Calculated properties

- LiBa2TcO6 (111) (space group Fm-3m, No. 225), against: water: band alignment (HSE06, as a correction to r2SCAN+rVV10) margin for making hydrogen at pH 7 by HSE06 0.87 eV, margin for making oxygen at pH 7 by HSE06 0.19 eV, limiting margin for splitting neutral water by HSE06 0.19 eV
- PdHf2S6 (0001) (space group P-3m1, No. 164), against: water: band alignment (HSE06, as a correction to r2SCAN+rVV10) margin for making hydrogen at pH 7 by HSE06 -1.01 eV, margin for making oxygen at pH 7 by HSE06 1.09 eV, limiting margin for splitting neutral water by HSE06 -1.01 eV
- chalcopyrite CuAlS2 (space group I-42d), (101) surface, against: water: band alignment (HSE06, as a correction to r2SCAN+rVV10) margin for making hydrogen at pH 7 by HSE06 0.88 eV, margin for making oxygen at pH 7 by HSE06 1.03 eV, limiting margin for splitting neutral water by HSE06 at the most stable face 0.88 eV
- Zn2P2SeS5 (space group P21/m), (001) surface, against: water: band alignment (HSE06, as a correction to r2SCAN+rVV10) margin for making hydrogen at pH 7 by HSE06 0.62 eV, margin for making oxygen at pH 7 by HSE06 1.18 eV, limiting margin for splitting neutral water by HSE06 at the most stable face 0.62 eV